[PET-OMAD-S (machine-learned potential)] ordered PbTe0.25Se0.75 (Pm-3m, No. 221), neutral interstitial Cu atom (Cu_i), relative to the pure elements, supercell of 32 atoms: defect formation energy = 0.61 eV
[HSE06] ordered Hf0.5Zr0.5O2 (Pc, No. 7), (010) surface plane, film 5.2 angstroms in thickness (remark: doubtful: the cells may differ in a second way, such as a distortion that only some of them made, so their differences needn't come from the stated change): calculated smallest direct gap = 5.488 eV